bare Ru(0001), reaction CoCp(CO)2 → Co(C5H5)(CO)* + CO* (CoCp(CO)2 = dicarbonyl(cyclopentadienyl)cobalt) at a full inhibitor layer of (dimethylamino)trimethylsilane (bound by SiMe3(NMe2) → SiC5H14N* + ½ H2; 1.9 per nm²), 1.57 nm² cell, gas at 10 Pa by transition-state theory on optB88-vdW//r2SCAN+rVV10 (remark: not checked against measurements; from a constrained structure, not a true saddle; the inhibitors move aside, over an unknown barrier; the top may be a constrained point on the way into the layer; with estimated vibrations) => base-10 logarithm of the per-site net rate in s⁻¹ at 150 °C, assuming no competing reactions -7.6, base-10 logarithm of the per-site net rate in s⁻¹ at 250 °C, assuming no competing reactions -6.4, base-10 logarithm of the per-site net rate in s⁻¹ at 350 °C, assuming no competing reactions -5.5
amorphous SiO2 surface with an OH density of 4.1 nm⁻², reaction O-H* + MoCl5 → O-MoCl4* + HCl at a full inhibitor layer of butyl(dimethylamino)dimethylsilane (bound by SiMe2(nBu)(NMe2) + H* → SiC6H15* + C2H7N; 2.1 per nm²), surface cell area 1.45 nm², p = 10 Pa by transition-state theory on HSE06-D3(BJ)//r2SCAN+rVV10 (remark: not checked against measurements; from a constrained structure, not a true saddle; one patch of a glass that a learned potential made; the slab has a lower form; with estimated vibrations) => base-10 logarithm of the per-site net rate in s⁻¹ at 250 °C, assuming no competing reactions -4.7, base-10 logarithm of the per-site net rate in s⁻¹ at 400 °C, assuming no competing reactions -3.8, base-10 logarithm of the per-site net rate in s⁻¹ at 550 °C, assuming no competing reactions -3.2
clean molybdenum (110) surface, reaction Mo(CO)6 → Mo(CO)5* + CO* at a full inhibitor layer of CF3COOH (bound by CF3COOH → C2OF3* + O* + ½ H2; 3.9 per nm²), surface cell area 1.54 nm², p = 10 Pa by transition-state theory on r2SCAN+rVV10 (remark: not checked against measurements; from a constrained structure, not a true saddle; the product can fall back, so it assumes a further step that takes 1 s; with estimated vibrations) => base-10 logarithm of the per-site net rate in s⁻¹ at 150 °C, assuming no competing reactions -14.5, base-10 logarithm of the per-site net rate in s⁻¹ at 250 °C, assuming no competing reactions -14.7, base-10 logarithm of the per-site net rate in s⁻¹ at 350 °C, assuming no competing reactions -14.7
clean copper (111) surface, reaction SiH2I2 → SiH2I* + I* at a full inhibitor layer of butanethiol (bound by BuSH → C4H9S* + ½ H2; 6.1 per nm²), less one molecule per cell,, surface cell area 1.48 nm², p = 10 Pa by transition-state theory on optB88-vdW//r2SCAN+rVV10 (remark: not checked against measurements; the product can fall back, so it assumes a further step that takes 1 s; with estimated vibrations) => base-10 logarithm of the per-site net rate in s⁻¹ at 250 °C, assuming no competing reactions -10.1, base-10 logarithm of the per-site net rate in s⁻¹ at 400 °C, assuming no competing reactions -10.6, base-10 logarithm of the per-site net rate in s⁻¹ at 550 °C, assuming no competing reactions -10.8
clean C54-TiSi2(001), reaction Ru(tmm)(CO)3 → Ru(tmm)(CO)2* + CO* (Ru(tmm)(CO)3 = tricarbonyl(trimethylenemethane)ruthenium) at a full inhibitor layer of aniline (bound by aniline → C6H6N* + H*; 4.5 per nm²), surface cell area 1.57 nm², p = 10 Pa by transition-state theory on rev-vdW-DF2//r2SCAN+rVV10 (remark: not checked against measurements; from a constrained structure, not a true saddle; the final products' energy is unknown; the inhibitors move aside, over an unknown barrier; the slab has a lower form; with estimated vibrations) => base-10 logarithm of the per-site net rate in s⁻¹ at 150 °C, assuming no competing reactions -53.4, base-10 logarithm of the per-site net rate in s⁻¹ at 250 °C, assuming no competing reactions -43.6, base-10 logarithm of the per-site net rate in s⁻¹ at 350 °C, assuming no competing reactions -37.0
amorphous Al2O3 with 7.2 OH per nm², reaction O-H* + MoCp2H2 → O-MoH(C5H5)2* + H2 (MoCp2H2 = bis(cyclopentadienyl)dihydridomolybdenum), 1.11 nm² cell, gas at 10 Pa by transition-state theory on HSE06-D3(BJ)//r2SCAN+rVV10 (remark: r2SCAN+rVV10 missed its lab check on sticking probabilities; one patch of a glass that a learned potential made; the slab has a lower form; with estimated vibrations) => base-10 logarithm of the per-site net rate in s⁻¹ at 150 °C, assuming no competing reactions -18.9, base-10 logarithm of the per-site net rate in s⁻¹ at 250 °C, assuming no competing reactions -15.2, base-10 logarithm of the per-site net rate in s⁻¹ at 350 °C, assuming no competing reactions -12.9, base-10 logarithm of the per-site net rate in s⁻¹ at 450 °C, assuming no competing reactions -11.2
amorphous HfO2 surface with an OH density of 6.7 nm⁻², reaction [C6H5S]* + HfCl4 → Cl* + [C6H5S]HfCl3 at a full inhibitor layer of benzenethiol (bound by PhSH + OH* → C6H5S* + H2O; 4.2 per nm²), surface cell area 1.19 nm², p = 10 Pa by transition-state theory on rev-vdW-DF2//r2SCAN+rVV10 (remark: not checked against measurements; in the adsorbed product the ligand only bridges to the surface; one patch of a glass that a learned potential made; other bonds change too; with estimated vibrations) => base-10 logarithm of the per-site net rate in s⁻¹ at 150 °C, assuming no competing reactions -6.4, base-10 logarithm of the per-site net rate in s⁻¹ at 250 °C, assuming no competing reactions -5.4, base-10 logarithm of the per-site net rate in s⁻¹ at 350 °C, assuming no competing reactions -4.7
amorphous Si3N4 with 4.3 NH2 and 4.3 NH per nm², reaction Ru(chd)(CO)3 → Ru(chd)(CO)2* + CO (Ru(chd)(CO)3 = tricarbonyl(1,3-cyclohexadiene)ruthenium) at a full inhibitor layer of acetylacetone (enol) (bound by Hacac + NH2* → C5H7O2* + NH3; 3.4 per nm²), less one molecule per cell,, 1.16 nm² cell, gas at 10 Pa by transition-state theory on optB88-vdW//r2SCAN+rVV10 (remark: not checked against measurements; a lower path may exist; from a constrained structure, not a true saddle; its edge-sharing tetrahedra may be unusually reactive; one patch of a glass that a learned potential made; the slab has a lower form; with estimated vibrations) => base-10 logarithm of the per-site net rate in s⁻¹ at 150 °C, assuming no competing reactions -17.1, base-10 logarithm of the per-site net rate in s⁻¹ at 250 °C, assuming no competing reactions -14.0, base-10 logarithm of the per-site net rate in s⁻¹ at 350 °C, assuming no competing reactions -11.8
bare Co(0001), reaction Ru(EtCp)2 → C14H17Ru* + H* (by C-H scission; Ru(EtCp)2 = bis(ethylcyclopentadienyl)ruthenium) at a full inhibitor layer of acetic acid (bound by AcOH → C2H3O2* + ½ H2; 6.8 per nm²), less one molecule per cell,, 1.47 nm² cell, gas at 10 Pa by transition-state theory on r2SCAN+rVV10 (remark: not checked against measurements; assumes that the H is carried off; with estimated vibrations) => base-10 logarithm of the per-site net rate in s⁻¹ at 150 °C, assuming no competing reactions -11.2, base-10 logarithm of the per-site net rate in s⁻¹ at 250 °C, assuming no competing reactions -9.3, base-10 logarithm of the per-site net rate in s⁻¹ at 350 °C, assuming no competing reactions -8.0
amorphous TiO2 surface with an OH density of 4.1 nm⁻², reaction O-[C3H9Si]* + Hf(NMe2)4 → O-Hf(NMe2)3* + [C3H9Si]NMe2 (Hf(NMe2)4 = tetrakis(dimethylamido)hafnium) at a full inhibitor layer of (dimethylamino)trimethylsilane (bound by SiMe3(NMe2) + H* → SiC3H9* + C2H7N; 3.4 per nm²), surface cell area 1.46 nm², p = 10 Pa by transition-state theory on r2SCAN+rVV10 (remark: not checked against measurements; from a constrained structure, not a true saddle; one patch of a glass that a learned potential made; with estimated vibrations) => base-10 logarithm of the per-site net rate in s⁻¹ at 150 °C, assuming no competing reactions -15.1, base-10 logarithm of the per-site net rate in s⁻¹ at 250 °C, assuming no competing reactions -13.3, base-10 logarithm of the per-site net rate in s⁻¹ at 350 °C, assuming no competing reactions -12.1
amorphous MoO3 with 4.1 OH per nm² (a model of molybdenum's native oxide), reaction O-H* + Ru(acac)2(CO)2 → O-Ru(acac)(CO)2* + Hacac (Ru(acac)2(CO)2 = bis(acetylacetonato)dicarbonylruthenium), 1.46 nm² cell, gas at 10 Pa by transition-state theory on optB88-vdW//r2SCAN+rVV10 (remark: r2SCAN+rVV10 missed its lab check on sticking probabilities; an upper limit; from a constrained structure, not a true saddle; one patch of a glass that a learned potential made; with estimated vibrations) => base-10 logarithm of the per-site net rate in s⁻¹ at 150 °C, assuming no competing reactions 2.3, base-10 logarithm of the per-site net rate in s⁻¹ at 250 °C, assuming no competing reactions 1.0, base-10 logarithm of the per-site net rate in s⁻¹ at 350 °C, assuming no competing reactions 0.1, base-10 logarithm of the per-site net rate in s⁻¹ at 450 °C, assuming no competing reactions -0.6
clean tungsten (110) surface, reaction HfCl4 → HfCl3* + Cl* at a full inhibitor layer of butyltrihydroxysilane (bound by Si(nBu)(OH)3 → SiC4H11O3* + ½ H2; 5.4 per nm²), surface cell area 1.48 nm², p = 10 Pa by transition-state theory on r2SCAN+rVV10 (remark: not checked against measurements; from a constrained structure, not a true saddle; the final products' energy is unknown; the inhibitors move aside, over an unknown barrier; the top may be a constrained point on the way into the layer; with estimated vibrations) => base-10 logarithm of the per-site net rate in s⁻¹ at 150 °C, assuming no competing reactions -37.7, base-10 logarithm of the per-site net rate in s⁻¹ at 250 °C, assuming no competing reactions -30.7, base-10 logarithm of the per-site net rate in s⁻¹ at 350 °C, assuming no competing reactions -26.0
bare TiN(100), reaction [C2H3O2]* + MoF6 → F* + [C2H3O2]MoF5* at a full inhibitor layer of acetic acid (bound by AcOH → C2H3O2* + ½ H2; 5.6 per nm²), 1.78 nm² cell, gas at 10 Pa by transition-state theory on rev-vdW-DF2//r2SCAN+rVV10 (remark: not checked against measurements; each molecule is taken to wait as the bound ion; from a constrained structure, not a true saddle; its electronic state is in doubt; the adsorbed precursor is ionized, so this holds only at about one per cell; the product can fall back, so it assumes a further step that takes 1 s; with estimated vibrations) => base-10 logarithm of the per-site net rate in s⁻¹ at 250 °C, assuming no competing reactions -3.9, base-10 logarithm of the per-site net rate in s⁻¹ at 400 °C, assuming no competing reactions -5.1, base-10 logarithm of the per-site net rate in s⁻¹ at 550 °C, assuming no competing reactions -6.5
H-passivated Si(100)-2×1 with each dimer atom bonded to one H, reaction Si2H6 → SiH2(SiH3)* + H* (opening one of the surface's Si-Si bonds), surface cell area 1.18 nm², p = 10 Pa by transition-state theory on optB88-vdW//r2SCAN+rVV10 (remark: r2SCAN+rVV10 missed its lab check on sticking probabilities; with estimated vibrations) => base-10 logarithm of the per-site net rate in s⁻¹ at 150 °C, assuming no competing reactions -19.7, base-10 logarithm of the per-site net rate in s⁻¹ at 250 °C, assuming no competing reactions -15.7, base-10 logarithm of the per-site net rate in s⁻¹ at 350 °C, assuming no competing reactions -12.9, base-10 logarithm of the per-site net rate in s⁻¹ at 450 °C, assuming no competing reactions -10.9
Cu2O(100) with 5.6 bridging OH per nm² (a model of copper's native oxide), reaction [C2H5O]* + Ru(tmm)(CO)3 → [C2H5O]Ru(tmm)(CO)2* + CO (Ru(tmm)(CO)3 = tricarbonyl(trimethylenemethane)ruthenium) at a full inhibitor layer of ethanol (bound by EtOH + OH* → C2H5O* + H2O; 5.6 per nm²), 1.43 nm² cell, gas at 10 Pa by transition-state theory on optB88-vdW//r2SCAN+rVV10 (remark: not checked against measurements; from a constrained structure, not a true saddle; the final products' energy is unknown; with estimated vibrations) => base-10 logarithm of the per-site net rate in s⁻¹ at 150 °C, assuming no competing reactions -43.9, base-10 logarithm of the per-site net rate in s⁻¹ at 250 °C, assuming no competing reactions -35.6, base-10 logarithm of the per-site net rate in s⁻¹ at 350 °C, assuming no competing reactions -30.0
m-ZrO2(-111) hydroxylated with 4.5 bridging OH nm⁻², reaction O-H* + Ru(EtCp)2 → O-Ru(EtCp)* + EtCpH (Ru(EtCp)2 = bis(ethylcyclopentadienyl)ruthenium) at a full inhibitor layer of (dimethylamino)trimethylsilane (bound by SiMe3(NMe2) + H* → SiC3H9* + C2H7N; 3.0 per nm²), less one molecule per cell,, surface cell area 1.33 nm², p = 10 Pa by transition-state theory on rev-vdW-DF2//r2SCAN+rVV10 (remark: not checked against measurements; with estimated vibrations) => base-10 logarithm of the per-site net rate in s⁻¹ at 150 °C, assuming no competing reactions -28.9, base-10 logarithm of the per-site net rate in s⁻¹ at 250 °C, assuming no competing reactions -23.7, base-10 logarithm of the per-site net rate in s⁻¹ at 350 °C, assuming no competing reactions -20.2